Ti6RhPd in Pm-3, #200, on the lattice of V6RhPd | HSE06 hybrid DFT | longitudinal speed of sound in a polycrystal 6.617 km/s | transverse speed of sound in a polycrystal 2.093 km/s | elastic Debye temperature 299.5 K
barium nickel tungstate in Fm-3m, #225 | SevenNet-l3i5 (machine-learned potential) | longitudinal speed of sound in a polycrystal 5.497 km/s | transverse speed of sound in a polycrystal 2.971 km/s | elastic Debye temperature 411.7 K
Ru7Co in Fm-3m | SevenNet-l3i5 (machine-learned potential) | longitudinal speed of sound in a polycrystal 6.078 km/s | transverse speed of sound in a polycrystal 2.787 km/s | elastic Debye temperature 391.5 K
TiTaMoCo in F-43m | MACE-MPA-0 (machine-learned potential) | longitudinal speed of sound in a polycrystal 5.466 km/s | transverse speed of sound in a polycrystal 2.793 km/s | elastic Debye temperature 377.6 K
FeRhPt in I4mm | DFT (PBEsol) (remark: not the ground state) | longitudinal speed of sound in a polycrystal 5.127 km/s | transverse speed of sound in a polycrystal 2.757 km/s | elastic Debye temperature 386.6 K
double perovskite Ba2ZnMoO6 | MACE-MPA-0 (machine-learned potential) | longitudinal speed of sound in a polycrystal 5.191 km/s | transverse speed of sound in a polycrystal 2.670 km/s | elastic Debye temperature 370.0 K
CoNiAl4O8 in F-43m, #216 | MACE-MPA-0 (machine-learned potential) (remark: not the ground state) | longitudinal speed of sound in a polycrystal 8.198 km/s | transverse speed of sound in a polycrystal 4.162 km/s | elastic Debye temperature 649.0 K
CrHf2Pd in Fm-3m, #225 | PET-OMat-S (machine-learned potential) | longitudinal speed of sound in a polycrystal 4.153 km/s | transverse speed of sound in a polycrystal 1.949 km/s | elastic Debye temperature 253.1 K